Computed values

compound	system	functional	remark	result
an N dangling bond (backed by two Si) near the interface of nitrided SiO2 on Si(110)	0.2 Å into the Si from interface 2	HISS	one site in one model; one charge is only metastable; the defect moves or rebonds away from this site; the same calculation in HSE06 failed its lab check	defect level (0/-1) above E$_{V}$ of silicon 1.70 eV
O_i near the interfaces of the HfO$_{2}$/SiO$_{2}$/Si(110) stack	0.7 Å into the amorphous SiO2 from interface 3, the second interface of SiO2 with HfO2, bonded to 1 Hf + 1 O at charge 0, bonded to 3 Hf at charge -2	hybrid DFT (HSE06)	one site in one model; one charge is only metastable; a lower state of another sort isn't counted; the defect moves or rebonds away from this site; its depth differs with its charge; this method missed its lab check	defect level (-1/-2) above E$_{V}$ of silicon -1.44 eV; (-1/-2) charge transition level below the CBM of Si 2.57 eV; ε(-1/-2) − E$_{VBM}$, a-HfO$_{2}$ 1.14 eV; trap depth below the conduction band of amorphous HfO$_{2}$, -1/-2 transition 4.41 eV; ε(-1/-2) − E$_{VBM}$, a-SiO$_{2}$ 1.84 eV; trap depth below the conduction band of amorphous SiO$_{2}$, -1/-2 transition 5.63 eV
Si$_{4}$O$_{5}$N$_{2}$ layer on Si(001)	Si dangling bond (backed by three Si, a model of the Pb1 centre) with added O near the interface, d$_{int}$ = 1.1 Å (in Si, from interface #2)	hybrid DFT (HSE06)	one site in one model; one charge is only metastable; a lower structure may be missing; the passivant also bonds to other atoms; a nearby site is lower; a lower state of another sort isn't counted; includes a wider rearrangement of the stack; this method missed its lab check	defect level (0/-1) above E$_{V}$ of silicon -0.06 eV